Simulation summary

When Sc2TaNbO8 (I-4) is calculated with GGA-PBEsol, the mean high-frequency relative permittivity is 5.617, the mean long-wavelength refractive index is 2.370 and the signed birefringence (nε − nω) is -0.120.